DFT results

Calculations on cubic NaTaF₆ [No. 225] with r2SCAN (remark: doubtful) yield a mean electron mass of 7.28 m_e.
With HSE06+D3(BJ), we obtain for trigonal ZnAl₂GeO₆ [No. 164] a theoretical band gap of 0.53 eV.